Simulation summary

crystal & symmetry & system & lab value & functional & result \\
\hline
Zr$_3$Ti$_3$C$_2$N$_4$ & Pmm2, No. 25 & uniaxial strain ε = +2.4% along [010] & - & DFT-r2SCAN & cell parameter a 3.140 Å; unit cell dimension b 4.585 Å; c-axis lattice parameter 9.428 Å; density 6.083 g/cm3; nearest-neighbor distance averaged over all atoms 2.184 Å; shortest bond length from N to its first coordination sphere 2.138 Å \\
MnAg3 & P4/mmm & - & - & DFT-PBEsol & cell parameter a 4.003 Å; c-axis lattice parameter 4.060 Å; density 9.664 g/cm3; nearest-neighbor distance averaged over all atoms 2.830 Å; shortest bond length from Mn to its first coordination sphere 2.830 Å; longest center-to-vertex distance in the Mn coordination polyhedron 2.851 Å \\
Y$_2$AuMg intermetallic & Fm$\bar{3}$m, No. 225 & (111) in-plane biaxial strain of +2% & - & DFT-r2SCAN & cell parameter a 7.407 Å; density 6.529 g/cm3; nearest-neighbor distance averaged over all atoms 3.128 Å; shortest bond length from Au to its first coordination sphere 3.117 Å; longest center-to-vertex distance in the Au coordination polyhedron 3.237 Å; relative change in the (111) interplanar spacing -1.225 % \\
Hf$_2$VSe$_4$Te$_2$ & C2/m, No. 12 & at 1.5 GPa & - & r2SCAN+D3(BJ) & cell parameter a 14.12 Å; unit cell dimension b 3.680 Å; c-axis lattice parameter 8.810 Å; density 7.401 g/cm3; nearest-neighbor distance averaged over all atoms 2.639 Å; shortest bond length from Se to its first coordination sphere 2.558 Å \\
CoPt3Ni4 & P4/mmm & - & - & DFT-r2SCAN & cell parameter a 2.685 Å; c-axis lattice parameter 13.93 Å; density 14.53 g/cm3; nearest-neighbor distance averaged over all atoms 2.549 Å \\
Ta$_4$Zr intermetallic & I4/m, No. 87 & - & - & DFT-r2SCAN & cell parameter a 7.555 Å; c-axis lattice parameter 3.335 Å; density 14.22 g/cm3; nearest-neighbor distance averaged over all atoms 2.878 Å \\
SmGd$_2$AlN (samarium gadolinium aluminum nitride) & P4/mmm, No. 123 & - & - & DFT-PBEsol & cell parameter a 4.795 Å; c-axis lattice parameter 4.850 Å; density 7.532 g/cm3; nearest-neighbor distance averaged over all atoms 2.602 Å \\
SrPbF6 & R-3 & - & - & DFT-r2SCAN & cell parameter a 7.157 Å; c-axis lattice parameter 7.305 Å; density 6.285 g/cm3; nearest-neighbor distance averaged over all atoms 2.160 Å \\
NbPt$_2$SSe$_5$ & P3m1, No. 156 & at 1 GPa & - & r2SCAN+D3(BJ) & cell parameter a 3.610 Å; c-axis lattice parameter 16.61 Å; density 8.062 g/cm3; nearest-neighbor distance averaged over all atoms 2.513 Å; shortest bond length from S to its first coordination sphere 2.410 Å; longest center-to-vertex distance in the S coordination polyhedron 2.410 Å \\
Ni2AgCu5 & Pmm2 & -1% uniaxial strain along [100] & - & DFT-r2SCAN & cell parameter a 2.573 Å; unit cell dimension b 3.516 Å; c-axis lattice parameter 10.48 Å; density 9.505 g/cm3; nearest-neighbor distance averaged over all atoms 2.493 Å; shortest bond length from Ag to its first coordination sphere 2.573 Å \\
SrZrO3 & Cmcm & - & SrZrO3 (Pnma): density = 5.48 g/cm³ & DFT-r2SCAN & cell parameter a 8.184 Å; unit cell dimension b 8.277 Å; c-axis lattice parameter 8.247 Å; density 5.395 g/cm3; nearest-neighbor distance averaged over all atoms 2.197 Å; shortest bond length from Zr to its first coordination sphere 2.095 Å \\
Nb$_2$Se (niobium selenide) & P4/nmm, No. 129 & (001) in-plane biaxial strain of +1% & - & r2SCAN+D3(BJ) & cell parameter a 3.416 Å; c-axis lattice parameter 9.773 Å; density 7.712 g/cm3; nearest-neighbor distance averaged over all atoms 2.713 Å; shortest bond length from Nb to its first coordination sphere 2.670 Å; longest center-to-vertex distance in the Nb coordination polyhedron 3.416 Å \\